r2SCAN predicts that HfNbAl (Imma) has a width of hyperbolic range of 0.00 eV and a mean interband ε2 from 800 to 2500 nm of 43. r2SCAN predicts that Zn2AuLa2 (C2/m) has a width of hyperbolic range of 0.00 eV and a mean interband ε2 from 800 to 2500 nm of 47.